With RPBE, we obtain for a single W adatom on one layer of pseudomorphic Nb on Ta(110) (remark: the same calculation in r2SCAN+rVV10 missed its lab check on metal adatoms; the added element's arrangement is assumed) a ΔE_ads from the free atom (negative = exothermic) of -5.562 eV.

Calculations on an individual germanium atom adsorbed on Si(111) whose outermost atoms are each terminated by one hydrogen atom with HSE06+D3(BJ)//r2SCAN+rVV10 (remark: not checked against measurements; it has partly or wholly broken a bond of the surface) yield a ΔE_ads from the free atom (negative = exothermic) of -2.101 eV.

Calculations on the Co monomer on Ru(0001) with a quarter of the first-layer atoms replaced by Ta with DFT-PBEsol (remark: the same calculation in r2SCAN+rVV10 missed its lab check on metal adatoms; the added element's arrangement is assumed) yield a ΔE_ads from the free atom (negative = exothermic) of -5.088 eV.

With DFT-PBEsol, we obtain for an isolated Rh adatom on Rh(111) with 0.25 ML of Si substituted into the surface layer (remark: the same calculation in r2SCAN+rVV10 missed its lab check on metal adatoms; the added element's arrangement is assumed) a ΔE_ads from the free atom (negative = exothermic) of -5.735 eV.

Calculations on a single Ru adatom on a coherently strained Ta bilayer on a substrate of Mo(110) with RPBE (remark: the same calculation in r2SCAN+rVV10 missed its lab check on metal adatoms; the added element's arrangement is assumed) yield a ΔE_ads from the free atom (negative = exothermic) of -6.117 eV.

With RPBE, we obtain for a gold adatom on copper (111) (remark: the same calculation in r2SCAN+rVV10 missed its lab check on metal adatoms) a ΔE_ads from the free atom (negative = exothermic) of -2.457 eV.

With r2SCAN+rVV10, we obtain for the Cu monomer on W(110) with a quarter of the first-layer atoms replaced by Sn (remark: this method missed its lab check on metal adatoms; the added element's arrangement is assumed) a ΔE_ads from the free atom (negative = exothermic) of -3.586 eV.

With r2SCAN+rVV10, we obtain for a nitrogen adatom on platinum (111) (remark: not checked against measurements; the program warned about an electronic state) a ΔE_ads from the free atom (negative = exothermic) of -4.624 eV.

Calculations on a molybdenum adatom on gold (111) with RPBE (remark: the same calculation in r2SCAN+rVV10 missed its lab check on metal adatoms) yield a ΔE_ads from the free atom (negative = exothermic) of -2.026 eV.

With r2SCAN+rVV10, we obtain for an isolated Ir adatom on Ir(111) with 0.25 ML of Mg substituted into the surface layer (remark: this method missed its lab check on metal adatoms; the added element's arrangement is assumed) a ΔE_ads from the free atom (negative = exothermic) of -6.167 eV.

With RPBE, we obtain for Nb/TiN(100) (single adatom, bare surface) (remark: the same calculation in r2SCAN+rVV10 missed its lab check on metal adatoms; the program warned about an electronic state) a ΔE_ads from the free atom (negative = exothermic) of -2.831 eV.

Calculations on a single Ni adatom on bare NiSi(010), in the setting Pnma, whose b is the shortest axis with RPBE (remark: the same calculation in r2SCAN+rVV10 missed its lab check on metal adatoms; the thin slab distorts; the surface is metastable, as it has a lower form) yield a ΔE_ads from the free atom (negative = exothermic) of -4.715 eV.

With r2SCAN+rVV10, we obtain for a single W adatom on diamond(111), with one H on each top C atom (remark: this method missed its lab check on metal adatoms; a lower site between the capping atoms may have been missed) a ΔE_ads from the free atom (negative = exothermic) of -0.403 eV.

Calculations on a single Mo adatom on the Mo/Co(0001) surface alloy with 25% Mo in the top layer with r2SCAN+rVV10 (remark: this method missed its lab check on metal adatoms; the added element's arrangement is assumed) yield a ΔE_ads from the free atom (negative = exothermic) of -4.002 eV.

Calculations on a single Ru adatom on Pd(111) with RPBE (remark: the same calculation in r2SCAN+rVV10 missed its lab check on metal adatoms; the slab's magnetism may be an artefact) yield a ΔE_ads from the free atom (negative = exothermic) of -3.524 eV.

Calculations on a single Si adatom on one-layer MoS2 with HSE06+D3(BJ)//r2SCAN+rVV10 (remark: not checked against measurements; functionals disagree on its spin) yield a ΔE_ads from the free atom (negative = exothermic) of -1.662 eV.

With rev-vdW-DF2, we obtain for a single adsorbed silver atom on bare (0001)-oriented theta-TaN terminated by its tantalum plane (remark: the same calculation in r2SCAN+rVV10 missed its lab check on metal adatoms) a ΔE_ads from the free atom (negative = exothermic) of -3.148 eV.

With RPBE, we obtain for a single Mo adatom on Os(0001) (remark: the same calculation in r2SCAN+rVV10 missed its lab check on metal adatoms) a ΔE_ads from the free atom (negative = exothermic) of -4.995 eV.

With r2SCAN+rVV10, we obtain for a single Cl adatom on bare tetragonal W2N(001), of the β-Mo2N type (remark: not checked against measurements; the slab's magnetism may be an artefact; the surface is metastable, as it has a lower form) a ΔE_ads from the free atom (negative = exothermic) of -4.463 eV.

With HSE06+D3(BJ)//r2SCAN+rVV10, we obtain for Rh/AlN(10-10) (single adatom, bare surface) (remark: the same calculation in r2SCAN+rVV10 missed its lab check on metal adatoms) a ΔE_ads from the free atom (negative = exothermic) of -3.187 eV.